## monoclinic hafnium oxide, Sn(Hf)-La(Hf), most stable configuration of each charge state
DFT-HSE06 results
remark: not checked against measurements
minimum eigenvalue of the elastic dipole tensor P(q = -1), electron chemical potential at the VBM (positive for a defect that expands the host): 13.2 eV
intermediate principal value of the elastic dipole tensor (positive = expansive) for charge state -1, Fermi level at the VBM: 18.3 eV
maximum eigenvalue of the elastic dipole tensor Pij for q = -1 and EF = E_VBM (positive = expansive): 30.8 eV

## α-gallium nitride, Mn(Ga)-B(Ga), charge +2, spin 1, about Cs symmetry, nucleus: B with 3 N at 1.53 Å, part of the defect, 3.64 Å from the atom with the most spin
DFT-HSE06 results
¹¹B quadrupolar coupling constant CQ: 3.64 MHz
EFG asymmetry (Vxx − Vyy)/Vzz: 0.00
Voronoi spin population of the atom: 0.002 electrons
p contribution to the site's PAW-sphere spin magnetisation: 0.001 electrons

## bilayer WSSe with the S–S interface (Se–W–S/S–W–Se) and AbA BcB stacking, at 8 GPa vertical pressure, sites listed from the bottom up, capitals for anions
rev-vdW-DF2 with spin-orbit coupling results
remark: not checked against measurements
energy separation of the two uppermost valence bands at the K point: 182 meV
change in average atomic-site electrostatic potential from the bottom layer to the top layer: -160.7 mV

## elementary step CH3CH2CH2CH* → CH3CH2CH2C* + H* on the Al/Cu-terminated η2-CuAl(001) surface, with cell axes ordered b < c < a
rev-vdW-DF2 results
remark: not checked against measurements
ΔE_rxn (species adsorbed separately): 0.54 eV

## the reaction Ir(MeCp)(chd)* → Ir(MeCp)* + chd* on Ir(211) precovered with 7.7 NH per nm², 1.82 nm² cell, chd: 1,3-cyclohexadiene
rev-vdW-DF2 results
remark: this method missed its lab check on clean surfaces' barriers; the barrier may be far too high, as the path may not begin at the reactant's lowest pose; a lower path may have been missed; DFT didn't follow the whole path
ETS − E(gas-phase reactant): 0.20 eV

## amorphous In-Ga-Zn oxide (In:Ga:Zn = 3:1:2), hydroxyl's O at an O vacancy holding two H (charge +2)
DFT-r2SCAN results
remark: such values missed their lab check; a learned potential made the glass; some sites include a lasting rearrangement of the glass
average magnitude of C_Q = e²qQ/h for ¹⁷O across 7 sites: 5.20 MHz
¹⁷O NMR quadrupolar coupling magnitude abs(C_Q), lowest of 7 sites: 3.10 MHz
maximum absolute nuclear quadrupole coupling constant C_Q of oxygen-17 among 7 sites: 6.57 MHz
1σ variation over 7 sites in the unsigned ¹⁷O NMR quadrupolar coupling C_Q: 1.24 MHz

## antipolar orthorhombic (Pbca) HfO2 with La on 6.25% of the cation sites and Ta on 6.25% of the cation sites, clamped to the polar phase's (001) plane at +2% biaxial strain, in its own lowest orientation, one quasi-random Hf28La2Ta2O64 cell
DFT-r2SCAN results
remark: not checked against measurements
shortest pseudocubic lattice parameter: 4.965 Å
bpc (apc ≤ bpc ≤ cpc): 5.171 Å
longest edge of the pseudocubic cell: 5.379 Å

## corundum (alumina), Pt(i) defect, total magnetization (μB): 1 for q = +3, 0 for q = +2
HISS results
remark: the same atoms are lower as another defect; such values missed their lab check
energy released on relaxing charge state +3 from the equilibrium geometry of charge state +2 to its own: 1.65 eV
mean number of phonons emitted (Huang–Rhys factor) on relaxing in charge state +3 from the charge +2 geometry: 28
effective mode energy in charge state +3, one-dimensional +3/+2 configuration coordinate: 52 meV
energy released on relaxing charge state +2 from the equilibrium geometry of charge state +3 to its own: 1.79 eV
mean number of phonons emitted (Huang–Rhys factor) on relaxing in charge state +2 from the charge +3 geometry: 31
effective mode energy in charge state +2, one-dimensional +3/+2 configuration coordinate: 52 meV

## TiB2 (space group P6/mmm), dissolved Ir, rich limits set by the pure elements or spontaneous vacancies, ignoring other compounds
PBEsol on r2SCAN geometries results
remark: the same calculation in r2SCAN missed its lab check; may not be converged with the cell's size; this route is in doubt
equilibrium activation energy for diffusion by the Ti vacancy mechanism, relative to its most stable site (Ti-rich limit): 10.67 eV
B-rich equilibrium activation enthalpy of diffusion via V_Ti, with its most stable site as the zero of energy: 7.06 eV

## Si(100)-(2×1), with one H on each dimer atom, band of the antisymmetric Al-C stretch of CH3 bonded to Al (one mode per cell) at the reacting site after the step Si-H* + AlMe3 → Si-AlMe2* + CH4, 1.2 nm² cell
rev-vdW-DF2 results
remark: the product may have lower forms
harmonic vibrational wavenumber ν̃: 679 cm⁻¹

## antiferrodistortive strontium titanate, Mn(Ti) defect, charge 0, spin 3/2, about C1 symmetry, nucleus: Ti with 6 O at 1.87 to 2.04 Å, 3.87 Å from the atom with the most spin, mean of 3 alike
DD-PBE0 on HSE06 geometries results
remark: some of the distortion may be the host's own; its structure isn't quite that of the measured centre
Voronoi spin population of the atom: 0.001 electrons

## 4H-silicon carbide (space group No. 186), V(Si)-Mg(Si), Si(k) and Si(k) sites, total magnetization 0 μ_B (q = 0) and 1 μ_B (q = -1), metastable structure at q = 0
DD-r2SCAN results
remark: the same atoms are lower as another defect; may be a broken-symmetry spin state; such values missed their lab check
energy released on relaxing charge state 0 from the equilibrium geometry of charge state -1 to its own: 0.33 eV
mean number of phonons emitted (Huang–Rhys factor) on relaxing in charge state 0 from the charge -1 geometry: 5.5
effective mode energy in charge state 0, one-dimensional 0/-1 configuration coordinate: 51 meV
energy released on relaxing charge state -1 from the equilibrium geometry of charge state 0 to its own: 0.42 eV
mean number of phonons emitted (Huang–Rhys factor) on relaxing in charge state -1 from the charge 0 geometry: 6.4
effective mode energy in charge state -1, one-dimensional 0/-1 configuration coordinate: 59 meV

## the reaction SiHOC(CF3)(CHC(CF3)(O))* → hfac* + SiH* on Rh(100), hfac: hexafluoroacetylacetonate
harmonic transition-state theory on RPBE//rev-vdW-DF2 results
log₁₀ of the forward rate constant kf (s⁻¹) at 200 °C: 10.4
log₁₀ of the forward rate constant kf (s⁻¹) at 300 °C: 10.8
log₁₀ of the forward rate constant kf (s⁻¹) at 400 °C: 11.1
log10 of the backward rate constant in site⁻¹ s⁻¹ at 300 °C and unit coverages: 5.3

## pristine Cu(111), band of the symmetric Ru-O stretch of O bonded to three Cu and Ru (mixed with the antisymmetric Cu-O stretch of O bonded to three Cu and Ru; one mode per cell) at the reacting site after the step RuO4 → RuO3* + O*, 0.9 nm² supercell
DFT-PBEsol results
remark: such values missed their lab check in r2SCAN+rVV10; the product may have lower forms
harmonic vibrational wavenumber ν̃: 579 cm⁻¹

## α-cristobalite SiO2(101) with 4.9 single silanols per nm², reaction O-AlCl2* + N2H4 → O-AlCl(NHNH2)* + HCl (co-reactant's ligand exchange; following O-H* + AlCl3 → O-AlCl2* + HCl; the grafted Al is bonded to one O and one OH of the surface), 1.63 nm² cell
r2SCAN+rVV10 results
remark: the saddle covers only part of the step; so low a frequency is only rough
transition-state ν_imag (lower bound): 48 cm⁻¹

## reaction Sc(cyclo[CCHCHCHCH])(Me-amd)(Cp)* → Sc(Me-amd)(Cp)* + cyclo[CCHCHCHCH]* on Sc/Si-terminated ScSi(010) (axes c < a < b), Me-amd: N,N'-dimethylacetamidinate
harmonic transition-state theory on RPBE//rev-vdW-DF2 results
remark: an adsorbate's ring lies on the surface, and has nearly left its metal; the saddle is mainly another motion than the bond's breaking
log₁₀ of the forward rate constant kf (s⁻¹) at 200 °C: 11.7
log₁₀ of the forward rate constant kf (s⁻¹) at 300 °C: 11.9
log₁₀ of the forward rate constant kf (s⁻¹) at 400 °C: 12.1

## amorphous indium zinc oxide with an atomic In:Zn ratio of 1:2, O atom (bonded to 4 Zn; 3.46 Å from the defect) at an O vacancy (charge 0; the missing O was bonded to 2 In and 1 Zn; nearest metals In at 1.6 Å, Zn at 1.6 Å, In at 2.1 Å, Zn at 2.9 Å and Zn at 3.2 Å)
DFT-r2SCAN results
remark: not checked against measurements; a learned potential made the glass; with the core hole its sign may differ
O 1s BE shift (initial state only) vs. mean O BE of the defect-free film: 0.14 eV
initial-state chemical shift of the O 1s XPS binding energy from the same atom's defect-free value: 0.04 eV

## B diffusion along the coincident-site Cu(111)/TaN(0001) heterointerface (N-terminated, WC-type TaN), periodic interface cell with 4:3 surface cells, 30° between the lattices, TaN strain -0.6% × -0.6%
RPBE results
remark: the same calculation in r2SCAN missed its lab check; an idealized interface
interstitial B migration energy along [-101]: 0.82 eV
interstitial B migration energy along [1-21]: 0.82 eV

## Ta on Hf's site near the interface of amorphous HfO2 on amorphous InGaZn4O7, 0.8 Å into the amorphous HfO2 from interface 1, at a site bonded to 5 O
DFT-HSE06 results
remark: one site in one model
net spin moment of the cell at charge +1: 0.00 Bohr magnetons
nearest-neighbor distance of the Ta atom, to O, charge state +1: 1.864 Å
IAO partial charge on Ta (charge state +1): 1.83 e

## B diffusion along the coincident-site Rh(111)/SiO2(0001) heterointerface (O-terminated α-quartz SiO2), periodic interface cell with 13:4 surface cells, 13.9° between the lattices, SiO2 strain -1.5% × -1.5%
DFT-r2SCAN results
remark: this method missed its lab check; an idealized interface; metastable, as the host can rebuild around the defect; some host atoms leave their sites in the lowest form
ΔE(B_i) relative to the most stable B state there: 0.58 eV

## bilayer of GaSe-type GaInSe2 (Se-Ga-In-Se from the bottom) in AbbA CaaC stacking, stacking listed bottom to top, anions in uppercase
r2SCAN+rVV10 results
remark: not checked against measurements
stacking energy relative to AbbA BccB: 3.18 meV per unit cell
ΔV (top vacuum − bottom vacuum): -483.6 mV
Δne transferred from the lower to the upper layer: -0.91 ×10¹² cm⁻²

## amorphous In-Ga oxide (In:Ga = 1:2), Ga atom (bonded to 4 O; 2.48 Å from the defect) at interstitial H (charge +1; as a hydroxyl; nearest metals Ga at 2.4 Å, Ga at 2.5 Å, In at 2.6 Å, Ga at 2.9 Å and In at 3.3 Å)
LAK on r2SCAN geometries results
remark: such values missed their lab check; a learned potential made the glass; includes a lasting rearrangement of the glass
⁷¹Ga quadrupolar coupling constant C_Q: 24.3 MHz

## aqueous-phase [Ca(C4H5O6)(H2O)7]+, square antiprismatic, singlet, ligand bound by 1 carboxyl O, protonated at alcohol O ×2 and carboxyl O; ligand, in any protonation state: L-tartrate
B3LYP-D4/C-PCM with no outer waters results
bond distance between the calcium centre and the carboxyl O donor atom: 2.405 Å
length of the shortest Ca–OH₂ bond: 2.463 Å
longest Ca–O(H2O) bond: 2.525 Å

## near-interfacial V_Ge center in a GeO2-on-Ge(001) stack, mixed Ge/O coordination (1 Ge, 3 O), 0.1 Å inside a-GeO2 from interface 2
DFT-r2SCAN results
remark: one site in one model; one charge is only metastable; includes a wider rearrangement of the stack; the carrier is trapped on other atoms nearby; not converged with the cell's size; the same calculation in HSE06 missed its lab check
thermodynamic transition level ε(+2/+1) relative to the Ge valence band maximum: -0.40 eV
thermodynamic transition level ε(+1/0) relative to the Ge valence band maximum: -0.87 eV

## reaction of [TiO(H2O)5]²⁺ with C2H4O3 in water to give [Ti(C2H3O3)(OH)(H2O)4]²⁺ and H2O, ligand, in any protonation state: glycolate
ωB97M-V/SMD//B3LYP-D4 with no outer waters results
remark: not checked against measurements, and ωB97M-V/SMD's mean absolute error on binding constants is 9.3 log units
logarithmic equilibrium constant log K at 25 °C: -1.5
standard Gibbs free energy of reaction at 25 °C: 8.4 kJ mol⁻¹

## zirconia (space group No. 29), polar orthorhombic, shortest axis b and longest a, tensile loading along [001] with the other five stress components relaxed
DFT-r2SCAN results
transverse strain perpendicular to the loading direction and to [100] at 8.8% tensile strain: -3.4 %
transverse strain perpendicular to the loading direction and to [100] at 10% tensile strain: -5.0 %

## amorphous In-Ga oxide (In:Ga = 2:1), O atom (bonded to 1 In and 2 Ga; 2.57 Å from the defect) at an O vacancy holding one H (charge -1; as H on metal; the missing O was bonded to 2 In and 2 Ga; nearest metals In at 1.6 Å, In at 2.0 Å, Ga at 2.2 Å, Ga at 3.0 Å and Ga at 3.3 Å)
HSE06 on r2SCAN geometries results
remark: such values missed their lab check; a learned potential made the glass; it may ionize in a larger cell; metals trap two of the electrons, and in HSE06 such forms are almost never as stable as charge +1; includes a lasting rearrangement of the glass
oxygen-17 quadrupolar coupling C_Q: -4.98 MHz

## amorphous In-Ga-Zn oxide (In:Ga:Zn = 5:1:3), O atom (bonded to 3 In; 3.19 Å from the defect) at an O vacancy (charge 0; the missing O was bonded to 4 In; nearest metals In at 1.8 Å, In at 1.9 Å, In at 1.9 Å, In at 3.6 Å and In at 3.7 Å)
DFT-r2SCAN results
remark: not checked against measurements; a learned potential made the glass; with the core hole its sign may differ
O 1s BE shift (initial state only) vs. mean O BE of the defect-free film: -0.35 eV
initial-state chemical shift of the O 1s XPS binding energy from the same atom's defect-free value: 0.05 eV

## SiH3Cl(ads) → SiH2Cl(ads) + H(ads) on Si-terminated TaSi2(10-12), CH3-precovered at 7.9 nm⁻², 1.53 nm² surface supercell
rev-vdW-DF2 results
remark: this method missed its lab check on clean surfaces' barriers; the surface itself rearranges; the layer has a lower arrangement that the search missed
reverse Ea relative to isolated adsorbed products: 1.15 eV

## zirconium disilicide (space group No. 63), suspended (001)-oriented film, 0.73 nm in thickness,, at 300 K, for charge transport in the [1-10] direction in a slab of 4 atomic planes
PBEsol on rescaled r2SCAN geometries results
remark: not checked against measurements
Sharvin conductance per unit width: 4.53 G₀/nm
area-specific ballistic conductance G_bal/A: 0.482 ×10¹⁵ S/m²
bulk-normalized ballistic conductance per area: 2.00
ratio of electrical conductivity to that of the bulk for a common constant relaxation time: 2.30

## V_O containing one H in amorphous In_3Sn_1Zn_2O_x, avg. over sites
r2SCAN + transition-state theory results
remark: a learned potential made the glass; not checked against measurements; only 6 of 12 sites gave a value; in r2SCAN it would probably ionise first at some sites
log10 rate constant (s⁻¹) at 100 °C for M–H → M′–H transfer over the lowest barrier, q = +1: -4.0
log10 rate constant (s⁻¹) at 250 °C for M–H → M′–H transfer over the lowest barrier, q = +1: 0.9
log10 rate constant (s⁻¹) at 400 °C for M–H → M′–H transfer over the lowest barrier, q = +1: 3.6

## RhAl (space group Pm-3m), In on Rh's site, rich limits set by the pure elements or spontaneous vacancies, ignoring other compounds
RPBE on r2SCAN geometries results
remark: not checked against measurements; may not be converged with the cell's size
defect formation energy of dissolved In, Rh-rich chemical potentials, bulk In reference: 4.12 eV
defect formation energy of dissolved In, Al-rich chemical potentials, bulk In reference: 2.53 eV